crystal & symmetry & method & result \\
\hline
(131)-oriented RaBiO₂I surface & Cmcm, orthorhombic & r2SCAN+rVV10 & surface energy 0.49 J/m2 \\
(101̄0)-oriented CS₂O₃F₂ surface & P3₁21, trigonal & r2SCAN+D4 & surface energy 0.14 J/m2 \\
Zr₂NbH₆ & Immm, orthorhombic & DFT (r2SCAN) & magnetic moment 0.00 μB/atom \\
(101̄1)-oriented BaMg₂Sb₂ surface & P3̄m1, trigonal & DFT (r2SCAN) & surface energy 0.40 J/m2 \\